First-principles data

## O<sub>2</sub> adsorbed on the α-cristobalite SiO<sub>2</sub> (101) surface (4.9 single silanols nm⁻²), not dissociated, surface concentration 0.61E14 cm-2
RPBE-D3//r2SCAN+rVV10 results
remark: the same calculation in r2SCAN+rVV10 missed its lab check
adsorption energy E<sub>ads</sub> (negative = exothermic): -0.10 eV

## EtSH adsorbed on fluorinated monoclinic HfO2(-111), with 18.3 F per nm², not dissociated, surface concentration 0.76E14 cm-2
r2SCAN+rVV10 results
remark: not checked against measurements; the surface is metastable, as it has a lower form; a bond of the surface opens
adsorption energy E<sub>ads</sub> (negative = exothermic): -0.95 eV